hybrid DFT (HSE06) predicts that SbAsTe3 [P31c, trigonal] has a calculated least direct gap of 0.70 eV.